When the H interstitial (H$_{i}$) in C in Fd$\bar{3}$m is calculated with HSE06, the magnetic moment (q = +1) is 0 μ_B, the magnetic moment (q = 0) is 1 μ_B and the magnetic moment (q = -1) is 0 μ_B.